Computed values

W$_2$Mo$_2$S$_7$Se in P3m1, +1.5% biaxial strain in the (0001) plane
functional: SCAN+rVV10
calculated minimum direct energy gap: 1.206 eV